Computed values

wurtzite GaN with Mg on 6.25% of the cation sites and compensating vacancies on 2.08% of the N sites, cell relaxed to zero stress, single Ga₄₅Mg₃N₄₇ SQS, all units switched together via the layered hexagonal phase; r2SCAN+rVV10 (remark: not checked against measurements); ΔEsw (switching barrier): 419.5 meV per formula unit; energy of the polarization-reversed state with respect to the starting state, for a fixed dopant arrangement: -1.2 meV per formula unit
gas-phase reaction SeH(OiPr) → SeH(OH) + propene; PBE0-D3(BJ); modulus of the imaginary harmonic frequency of the transition structure: 1458 1/cm; RTS(C-H) for bond breaking: 1.333 angstrom; RTS(O-C) for bond breaking: 2.038 angstrom; r‡(O···H), forming: 1.288 angstrom